Calculated properties

Q: What does RPBE on r2SCAN+rVV10 geometries give for a polar Pca2_1 ZrO2(001) slab between two RhAl(110) electrodes held at the same potential (8 cation layers, mismatch taken up by straining the CsCl-type RhAl, abrupt interfaces, no domain walls, P = 0 taken at cubic fluorite) (remark: the same calculation in HSE06 missed its lab check)?
A: The Φ_n (P pointing away from the interface) is 1.44 eV, the electron Schottky barrier height with polarization pointing toward the interface is 1.66 eV, the hole barrier height for polarization directed away from the interface is 2.50 eV and the Schottky barrier for holes Φ_Bp (P toward the contact) is 2.29 eV.

Q: What does LAK give for Zr2Ni12P7 (zirconium nickel phosphide) (No. 174) (r2SCAN-relaxed structure)?
A: The Sharvin conductance per unit area through the (0001) plane is 0.257 ×10¹⁵ S/m², the Sharvin conductance per unit area through the (10-10) plane is 0.141 ×10¹⁵ S/m², the Sharvin conductance per unit area through the (11-20) plane is 0.140 ×10¹⁵ S/m² and the Sharvin conductance per unit area through the (10-11) plane is 0.246 ×10¹⁵ S/m².

Q: What does r2SCAN with HSE06 band edges give for As on Cu's site in Cu2O (Pn-3m) (remark: spin-orbit coupling matters here, and is left out; a charge may not be stable)?
A: The donor level (+1/0) above E_v is 0.89 eV, the donor level (+1/0) below E_c is 1.14 eV, the acceptor level (0/-1) above E_v is 1.04 eV, the acceptor level (0/-1) below E_c is 0.99 eV, the double acceptor level (-1/-2) above E_v is 1.95 eV and the double acceptor level (-1/-2) below E_c is 0.08 eV.

Q: What does RPBE give for Si substituting for Al at the Σ11 (113)[1-10] symmetric tilt grain boundary in L12 Al3Sc (number of solute atoms per unit GB area = 0.9 nm⁻²) (remark: not checked against measurements)?
A: The energy of segregation from the same kind of site in bulk Al3Sc to the most stable site (negative if bound) is -0.29 eV.

Q: What does r²SCAN give for hafnium oxide (No. 14) (baddeleyite, a < b < c, β = 100°, (010) biaxial loading, ε_xx = ε_yy > 0, σ_zz = 0 with z normal to the plane) (remark: past the first instability in r2SCAN)?
A: The E_strain at 5% biaxial strain is 53.7 meV per atom, the E_strain at 6% biaxial strain is 74.9 meV per atom, the E_strain at 7% biaxial strain is 96.4 meV per atom and the E_strain at 8% biaxial strain is 116.4 meV per atom.

Task: estimate the r2SCAN+rVV10//rev-vdW-DF2 result for SiH3OH* dissociation to SiH2OH* + H* at the (110) surface of molybdenum (remark: the same calculation in rev-vdW-DF2 missed its lab check; it probably has a faster way to split).
Answer: E_a from the adsorbed reactant 0.17 eV and energy of the activated complex relative to the reactant in the gas phase -2.76 eV

Task: estimate the rev-vdW-DF2 result for trimethyl(pyrrolidino)silane adsorbed on Ru(0001), with a quarter layer of O in hcp hollows (2×2) (coverage 0.99 per nm², intact) (remark: not checked against measurements).
Answer: binding energy to the surface (negative if bound) -1.23 eV

Q: What does r2SCAN + T-matrix and Boltzmann transport give for P on O's site in wurtzite BeO (P63mc) (neutral, 1 unpaired electron, 1e20 defects/cm³, averaged over directions) (remark: this method missed its lab check; leaves out scattering by the defect's spin or reorientation; the change in the bonds probably reaches beyond the atoms calculated)?
A: The reduction in lattice thermal conductivity at 300 K is 64 % and the excess thermal resistivity at 300 K is 5.0 m K/kW.